First-principles data

| formula | symmetry | case | theory | remark | result |
|---|---|---|---|---|---|
| NiSi(010) surface step Ni(CH₂CHCH₂)₂(ad) → Ni(CH₂CHCH₂)(CH₂CHCH)(ad) + H(ad) (Ni/Si-terminated, cell edges b < a < c) | - | - | harmonic transition-state theory on RPBE//rev-vdW-DF2 | - | log10 of the rate constant of the forward reaction in s⁻¹ at 200 °C 3.4; log10 of the rate constant of the forward reaction in s⁻¹ at 300 °C 5.2; log10 of the rate constant of the forward reaction in s⁻¹ at 400 °C 6.4; log10(k_rev/s⁻¹) at 300 °C, per site at unit coverages 3.4; log10 γ at 300 °C, γ = reaction probability per gas-surface collision -0.1 |
| a free-standing (001) film of 6 cation layers cut from polar orthorhombic (Pca21) ZrO2 | - | polar axis c, 1×2 cell, with 2 × (OH⁻ added on the positive face and H⁺ added on the negative face), doped with 2 Dy for Zr and 1 O vacancy per 53 Å² cell, dopants in the middle layers | r²SCAN+rVV10 | not checked against measurements; the doped film is only metastable; includes a rearrangement of a face | dopant solution energy per Dy atom, bixbyite Dy₂O₃ consumed and monoclinic ZrO₂ released -0.078 eV per Dy |
| pristine RuO₂(110) | - | ordered monolayer of the amine C12H27N (R-NH2 → RNH2*, R = dodecyl) | r²SCAN+rVV10 on rev-vdW-DF2 geometries | not checked against measurements; r2SCAN+rVV10's magnetism here may be an artefact; a small difference, which magnifies errors; at one density or more, without spin, though the layer may be magnetic | differential reaction energy per molecule from 2.55 to 3.40 molecules/nm² (negative = favorable) -2.4 eV |
| monolayer MoS₂ capped with amorphous HfO₂ | - | Hf atom (bonded to 6 O at 1.95 to 2.69 Å; 2.5 Å from the defect's centre; 2.5 Å into the amorphous HfO2 from the interface) at an O vacancy (charge +2; 1.1 Å into the amorphous HfO2 from the interface) in a stack | PBEsol ΔSCF on HSE06+D3(BJ) geometries | atoms' shifts narrowly missed their lab check; one small model of the interface; the defect has rebonded away from its first site; the frozen core made Hf's shifts 21% too large in test molecules | defect-induced shift in the Hf 4f binding energy of the same atom 0.83 eV; initial-state contribution to the Hf 4f core-level shift relative to the same atom without the defect 0.87 eV; core-hole screening contribution to the Hf 4f shift with respect to the same atom in the absence of the defect -0.04 eV |
| monoclinic ZrO2 | P21/c | F on O's site next to Sc on Zr's site, charge +1, spin 1/2, on the O site with 3 Zr at a mean 2.09 Å, about C1 symmetry, nucleus: O with 3 Zr at 2.05 to 2.17 Å, 2.74 Å from the atom with the most spin | HSE06 | - | integrated p spin density inside the atomic PAW sphere 0.036 electrons |
| amorphous In-Ga-Zn oxide (In:Ga:Zn = 1:4:1) | - | Zn atom (with a share of the trapped electrons; neighbours O at 2.02, 2.04 and 2.04 Å; nearest metal In at 2.57 Å; 2.3 Å from the defect) at interstitial H (charge -1; as a hydroxyl; nearest metals Zn at 2.3 Å, Ga at 2.3 Å, In at 2.5 Å, Ga at 2.8 Å and Ga at 3.0 Å) | r²SCAN ΔSCF | not checked against measurements; a learned potential made the glass; metals trap two of the electrons, and in HSE06 such forms are almost never as stable as charge +1; without the cell's charged background, about 0.2 eV higher per unit of positive charge | Zn 2p XPS binding energy shift vs. the mean over Zn atoms in the defect-free film 0.08 eV |
| elementary step CH₃CCHC(CH₃)O* → CH₃CCHCCH₃* + O* on the Al/Cu-terminated θ-CuAl₂(101) surface | - | - | harmonic transition-state theory on optB88-vdW//rev-vdW-DF2 | the same calculation in rev-vdW-DF2 missed its lab check on barriers; the surface itself rearranges | log10 of the rate constant of the forward reaction in s⁻¹ at 200 °C 8.1; log10 of the rate constant of the forward reaction in s⁻¹ at 300 °C 9.1; log10 of the rate constant of the forward reaction in s⁻¹ at 400 °C 9.9; log10(k_rev/s⁻¹) at 300 °C, per site at unit coverages -1.8 |
| beta-Si₃N₄ | - | point defect Rhᵢ, charge -2, spin 1/2, about C3h symmetry, nucleus: Si with 4 N at 1.72 to 1.74 Å, 6.05 Å from the atom with the most spin, mean of 6 alike | HSE06 | this charge is never the stable one | spin density integrated over the atom's Voronoi cell 0.001 electrons |
| hydroxyl-terminated wurtzite ZnO(0001) with bridging OH at a surface density of 5.6 nm⁻² | - | Cl atom (bonded to Cl) of intact adsorbed Cl2, 0.92 nm⁻² coverage | HSE06 ΔSCF on r²SCAN+rVV10 geometries | not checked against measurements; the slab has an unscreened polarization field; partly dissociated, with a bond stretched by over 18%; at best metastable, as a reacted form is lower; a bond of the surface opens; less sure, as electrons probably drifted into a level that the hole pulls down | Cl 2p3/2 core-level shift with respect to Cl bound to another Cl in gaseous Cl₂ -6.01 eV |
| pristine TiN(100) | - | ordered monolayer of the alcohol C18H38O (R-OH → RO* + ½ H2, R = octadecyl) | rev-vdW-DF2 | not checked against measurements; a small difference, which magnifies errors | differential reaction energy per molecule from 3.20 to 3.74 molecules/nm² (negative = favorable) -3.1 eV; differential reaction energy per molecule from 3.74 to 4.48 molecules/nm² (negative = favorable) -2.8 eV |
| c-BN | - | point defect Mn(B), N↑ − N↓ equivalent to 1 μB at q = +1 and 2 μB at q = 0, higher-lying local minimum at q = 0 | HSE06 + one-dimensional multiphonon theory | a lower electronic state was found; other routes probably dominate; such values missed their lab check badly, and real capture can be far faster | hole capture cross-section σp at 300 K via direct multiphonon emission, defect charge q = 0 before capture 5.8e-21 cm²; hole capture cross-section σp at 150 K via direct multiphonon emission, defect charge q = 0 before capture 3.6e-21 cm²; hole capture cross-section σp at 450 K via direct multiphonon emission, defect charge q = 0 before capture 1.4e-20 cm²; direct multiphonon rate coefficient for hole capture at T = 300 K into the defect with initial charge q = 0 6.7e-14 cm³/s; activation energy of the hole capture cross section near 300 K for charge state 0 0.04 eV |
| the aqueous cleavage of the Al-N bond of Al(OH)2(H2O)-NH2 (a cluster model of AlN) by HBr | - | 3 further explicit waters, etchant at 1 mol/L, its parts already together, a path on which the metal first binds the new group | ωB97M-V/SMD//B3LYP-D4 | this method missed its lab check; the metal has fewer neighbors than in many solids, so may react far more easily than its film; the metal may hold too few waters; ωB97M-V's barriers on metals are below measured ones | overall free-energy barrier ΔG‡ (25 °C, largest climb from the reactants or any earlier minimum) 55.9 kJ mol⁻¹; base-10 logarithm of the per-bond Eyring rate in s⁻¹ at 25 °C and a pre-associated etchant concentration of 1 mol L⁻¹ 3.0 |
| Al₃GaP₄ | P4̄3m | point defect Siᵢ, ordered alloy, at the chemical-potential limit that minimizes the defect formation energy, μ_Si = 0 eV referenced to the element | r²SCAN with HSE06 band edges | a lower state may be missing; an unsure finite-size correction; not checked against measurements | defect formation energy at the valence band maximum (q = +3) 1.20 eV |
| Ta | Im3̄m | freestanding 2.96 nm thick membrane with (111) surface orientation, made, 31-layer slab at 300 K, current in the [101̄] direction, from site projections within atomic spheres | r2SCAN | magnetic here, unlike the bulk, perhaps spuriously; functionals differ widely on its moments | G_surf/G_total (ballistic, surface states having over 75% of their weight within 5 Å of the surface) 0.0 % |
| Ge(100)-(2×1), with one H on each dimer atom | - | etch step (*Ge)2(*GeH)Ge• + CF4(g) → (*Ge)2(*GeH)GeF + CF3(g) (the dangling bond taking F from CF4), 1.28 nm² cell | r²SCAN+rVV10 | this method missed its lab check on barriers; semilocal DFT tends to lower or remove radicals' barriers | barrier height ΔE‡ above the adsorbed pre-reaction complex 1.54 eV; transition-state energy relative to the separated reactants 1.35 eV; ΔE‡_rev (adsorbed products → TS) 0.85 eV; overall barrier height (greatest energy of any state above any preceding one, desorption steps included) 1.54 eV |
| CuInP₂S₆-type monolayer of AgInP₂Se₆ | - | relaxed from polar initial geometry, dipole pointing downward | PBEsol | not checked against measurements; it has no polar well | computed band-gap energy 0.90 eV |
| Pt(CH₃)₂(CO)₂(g) + 7 H₂O₂(g) → Pt(s) + 2 CO₂(g) + 2 CO(g) + 10 H₂O(g) | - | - | CCSD(T) with measured sublimation enthalpies | - | ΔrH(298 K) -23.35 eV |
| WOCl₄(ads) → WOCl₃(ads) + Cl(ads) on Si-terminated tetragonal WSi₂(112), CH₃-precovered at 4.8 nm⁻² | - | supercell area of 1.24 nm² | RPBE//rev-vdW-DF2 | the surface itself rearranges; the layer rearranges into a higher form than its reference, and a lower one may exist; the clean surface was searched harder than the layer; DFT didn't follow the whole path; it binds differently on the clean surface; the clean surface's value is doubtful | transition-state destabilisation relative to the clean surface, both energies referenced to the gas (positive = less stable) 3.27 eV |
| amorphous mixed oxide of indium, gallium and zinc in the atomic proportions 2:3:1 | - | Ga atom (bonded to 4 O and 1 H; to 4 O without the defect; 2.04 Å from the defect) at interstitial H (charge -1; as H on metal; nearest metals Zn at 1.7 Å, Ga at 2.0 Å, In at 2.2 Å, In at 2.3 Å and Zn at 2.9 Å) | HSE06 on r²SCAN geometries | such values missed their lab check; a learned potential made the glass; usually not the lowest form at this charge | C_Q (e²qQ/h) of ⁷¹Ga 14.1 MHz |
| C14 Os₂Y | - | - | RPBE | not checked against measurements; the lattice has imaginary phonons at 295 K in one or more functionals | Fermi surface area (both spin channels included) 29.7 Å⁻²; vF (Fermi-surface average) 3.28 ×10⁵ m/s; N(EF) 1.20 states/(eV atom) |
| bare RuAl(110) | - | ordered monolayer of the thiol C12H26S (R-SH → RS* + ½ H2, R = dodecyl), 5.32 molecules per nm², 2 per cell | r²SCAN+rVV10 on rev-vdW-DF2 geometries | this kind of calculation missed its lab check; r2SCAN+rVV10's magnetism here may be an artefact; such changes were mostly too negative | work function difference (coated minus uncoated) -1.45 eV |
| GaSb (F-43m) with Zn on 6.25% of the Ga sites (1.1×10²¹ cm⁻³) | - | periodic array of neutral dopants, at the undoped r2SCAN+rVV10 lattice, no spin-orbit coupling | TASK on r²SCAN geometries | the same calculation in HSE06 missed its lab check | computed change in Eg with doping (host-like valence edge to host-like conduction edge) 0.016 eV |
| ZrC | Fm3̄m | point defect Mo(Zr) | r2SCAN | - | Mo Bader charge 1.57 e; atomic magnetic moment of molybdenum 0 μB; defect relaxation volume -7.1 Å^3; d_min(Mo-C) 2.26 Å |
| (110) face of bare copper | - | ordered monolayer of the amine C6H7N (R-NH2 → RNH2*, R = phenyl), molecules packed at 4.46 per nm², 2 to a cell | optB88-vdW on rev-vdW-DF2 geometries | not checked against measurements; noisy by about 0.05 eV | work function of the bare surface 4.76 eV |